1. Nb₂Fe₅O₁₂ (space group R3): r2SCAN+rVV10 signed distance to the hull of all other phases (positive above) 43 meV/atom
2. Li₅CBr (space group P6̄m2): DFT (r2SCAN) calculated band-gap energy 0.11 eV
3. BaGeO3 (space group P63mc), no spin: r2SCAN+U+rVV10 cell volume per atom 13.9 A^3/atom
4. Ta₃Hf₂C₃Br (space group P3̄m1): r2SCAN+rVV10 volumetric mass density 12.69 g/cm^3, cohesive energy (E_coh) 7.93 eV/atom, electronic density of states at the Fermi level N(EF) 0.294 per eV per atom
5. Eu₂Li₄KSb₄ (space group Immm): DFT (r2SCAN) maximum local magnetic moment 6.81 μB, magnetization 0.00 T, Fermi-level spin polarization magnitude 0.0 %, energetic preference for ferromagnetism over the lowest-lying alternative ordering -3 meV per magnetic atom
6. TaRhSi (space group Pnma): DFT (r2SCAN) volumetric mass density 11.92 g/cm^3, signed distance to the hull of all other phases (positive above) -151 meV/atom, cohesive energy (E_coh) 6.91 eV/atom, electronic density of states at the Fermi level N(EF) 0.17 per eV per atom
7. Cd₄Mg₂Na₃P₅ (space group P3m1): hybrid DFT (HSE06) calculated smallest direct gap 0.35 eV
8. NiRb₂As₂ (space group Pnma): hybrid DFT (HSE06) calculated band-gap energy 1.69 eV